DFT results

At the r2SCAN level, the lithium-tungsten pair (Li_Zn–W_In) in monoclinic InGaZnO4 (indium gallium zinc oxide) in P2/m (row-ordered Ga/Zn, charge state +2, at the In site coordinated by 6 O (2.15–2.21 Å)) (remark: such values missed their lab check) shows an initial-state O 1s binding-energy shift from the perfect crystal (one atom 3.1 Å from the defect's centre, the 2nd highest in value of 3 sorts there) of 1.16 eV, an initial-state O 1s binding-energy shift from the perfect crystal (one atom 3.1 Å from the defect's centre, the highest in value of 3 sorts there) of 1.36 eV, an initial-state O 1s binding-energy shift from the perfect crystal (one atom 3.8 Å from the defect's centre) of 0.93 eV and an initial-state O 1s binding-energy shift from the perfect crystal (one atom 3.9 Å from the defect's centre) of 0.31 eV.
According to r2SCAN, the carbon-vacancy pair (C_Si–V_O) in quartz (SiO2) in P3_221 (defect charge of +2) (remark: such values missed their lab check; an unsure alignment) has an initial-state O 1s binding-energy shift from the perfect crystal (one atom 5.2 Å from the defect's centre) of 1.47 eV, an initial-state Si 2p binding-energy shift from the perfect crystal (one atom 5.2 Å from the defect's centre) of 2.16 eV and an initial-state Si 2p binding-energy shift from the perfect crystal (one atom 5.3 Å from the defect's centre) of 2.15 eV.
According to r2SCAN, a substitutional rhodium impurity at the hafnium site (Rh_Hf) in monoclinic HfZrO4 (hafnium zirconium oxide) in Pc (polar orthorhombic phase, alternating Hf/Zr (001) layers, charge state -3) (remark: such values missed their lab check) has an initial-state O 1s binding-energy shift from the perfect crystal (one atom 3.1 Å from the defect's centre) of -0.99 eV, an initial-state O 1s binding-energy shift from the perfect crystal (one atom 3.3 Å from the defect's centre) of -0.91 eV, an initial-state O 1s binding-energy shift from the perfect crystal (mean over 2 atoms 3.4 Å from the defect's centre) of -0.36 eV and an initial-state O 1s binding-energy shift from the perfect crystal (one atom 3.6 Å from the defect's centre) of -0.31 eV.
According to r2SCAN, a substitutional arsenic impurity at the aluminum site (As_Al) in sapphire (Al2O3) (defect charge of 0) (remark: such values missed their lab check) has an initial-state O 1s binding-energy shift from the perfect crystal (mean over 3 atoms 2.0 Å from the defect's centre) of 0.08 eV, an initial-state O 1s binding-energy shift from the perfect crystal (mean over 3 atoms 2.1 Å from the defect's centre) of 0.21 eV, an initial-state O 1s binding-energy shift from the perfect crystal (mean over 3 atoms 3.2 Å from the defect's centre) of 0.05 eV, an initial-state O 1s binding-energy shift from the perfect crystal (mean over 3 atoms 4.2 Å from the defect's centre) of -0.12 eV and an initial-state O 1s binding-energy shift from the perfect crystal (mean over 2 atoms 5.0 Å from the defect's centre) of 0.09 eV.
At the r2SCAN level, a carbon interstitial (C_i) in baddeleyite-type HfO2 (defect charge of +4) (remark: such values missed their lab check) shows an initial-state O 1s binding-energy shift from the perfect crystal (one atom 4.2 Å from the defect's centre) of 1.08 eV.
According to r2SCAN, Si on Zr's site next to interstitial H in monoclinic ZrO2 in P21/c (charge +1) (remark: such values missed their lab check) has an initial-state O 1s binding-energy shift from the perfect crystal (one atom 3.2 Å from the defect's centre) of 0.22 eV, an initial-state O 1s binding-energy shift from the perfect crystal (one atom 3.5 Å from the defect's centre) of 0.25 eV and an initial-state O 1s binding-energy shift from the perfect crystal (one atom 4.0 Å from the defect's centre) of 0.52 eV.
At the r2SCAN level, the germanium-oxygen pair (Ge_Ga–O_i) in monoclinic Ga2O3 (Ga site (4 × O, 1.84–1.87 Å), q = -1) (remark: such values missed their lab check) shows an initial-state O 1s binding-energy shift from the perfect crystal (one atom 3.0 Å from the defect's centre, the lower in value of 2 sorts there) of -0.61 eV, an initial-state O 1s binding-energy shift from the perfect crystal (one atom 3.0 Å from the defect's centre, the higher in value of 2 sorts there) of -0.45 eV, an initial-state O 1s binding-energy shift from the perfect crystal (one atom 3.5 Å from the defect's centre) of -0.07 eV, an initial-state O 1s binding-energy shift from the perfect crystal (one atom 4.2 Å from the defect's centre) of -0.75 eV and an initial-state O 1s binding-energy shift from the perfect crystal (one atom 4.7 Å from the defect's centre) of -0.77 eV.